Compound, Space group, Theory, Result, experiment
Cs₂Au₃, Immm, r2SCAN+rVV10, density 8.13 g/cm³; energy above competing phases 56 meV/atom; cohesive energy 2.83 eV/atom; states at Fermi level 0.13 per eV per atom, -
TiNb₃Te₃I₅, R3m, r2SCAN+rVV10, density 6.34 g/cm³; cohesive energy 4.00 eV/atom, -
MgCdS₂, P4̄m2, r²SCAN, density 3.48 g/cm³; energy above competing phases 17 meV/atom; cohesive energy 3.40 eV/atom, -
Li₂La₂Pr₄Ga, I4/mmm, PBEsol, density 5.88 g/cm³; energy above competing phases 56 meV/atom; states at Fermi level 1.06 per eV per atom, -
Ac4AsS3, Cmmm, r²SCAN, density 7.56 g/cm³; energy above competing phases 1 meV/atom; cohesive energy 5.41 eV/atom; states at Fermi level 0.40 per eV per atom, -
Mn₂FeO₃, I4̄m2, r2SCAN+U, density 4.57 g/cm³, -
VO₂, Pbcn, r²SCAN, density 4.74 g/cm³; energy above competing phases 9 meV/atom; cohesive energy 6.08 eV/atom; states at Fermi level 0.14 per eV per atom, VO2 (P21/c): density = 4.65 g/cm³; VO2 (P21/c): cohesive energy = 5.96 eV per atom (heats of formation)
Ba₃Al₂Sb₄, Fdd2, r²SCAN, density 5.12 g/cm³; energy above competing phases 153 meV/atom; cohesive energy 3.41 eV/atom, -
cubic CeO₂, -, r²SCAN, density 7.11 g/cm³; cohesive energy 6.94 eV/atom, density = 7.13 g/cm³ (298 K)
Cs₂MgHgBr₆, Fm3̄m, r2SCAN+rVV10, density 4.97 g/cm³; energy above competing phases 36 meV/atom; cohesive energy 2.81 eV/atom, -
corundum-type Mg₄Nb₂O₉, -, r²SCAN, density 4.39 g/cm³; energy above competing phases -16 meV/atom; cohesive energy 6.02 eV/atom, -
FeBe₄B, R3m, r²SCAN, density 3.77 g/cm³; energy above competing phases 66 meV/atom; states at Fermi level 0.34 per eV per atom, -
TlBaNbO₄, P2₁2₁2₁, r²SCAN, density 6.20 g/cm³; energy above competing phases 29 meV/atom; cohesive energy 5.75 eV/atom, -
Li2BC, R3m, PBEsol, density 1.55 g/cm³; energy above competing phases -1 meV/atom; states at Fermi level 0.15 per eV per atom, -
HfGeBr₄Cl₂, P1, r²SCAN, density 4.10 g/cm³; energy above competing phases 9 meV/atom; cohesive energy 3.65 eV/atom, -
W₃Ge, Pm3̄n, r²SCAN, density 16.96 g/cm³; energy above competing phases 176 meV/atom; cohesive energy 6.77 eV/atom; states at Fermi level 0.41 per eV per atom, -